Calculated properties

At the DFT (r2SCAN) level, AgGa5Se4S4 (space group P-42m) shows a bulk modulus of 42 GPa.
At the DFT (r2SCAN) level, CoRu4Ir4 (space group I4/mmm) shows a bulk modulus of 327 GPa.